DFT results

the Ni-Cu-Al compound Ni2CuAl2 in P3m1 was studied in r2SCAN, where its energy of formation equals -0.34 eV per atom.

Within PET-MAD-S 1.6 (machine-learned potential), In12C2P3N in P1 is found to have an energy of formation of 0.24 eV per atom.

Sr4Cu2O4BrClI2 in Amm2 was studied in PBEsol, where its energy of formation equals -2.00 eV per atom.

Mg6ZnHg3S2Te8 in Cm was studied in PET-MAD-S 1.6+D3(BJ) (machine-learned potential), where its energy of formation equals -0.77 eV per atom.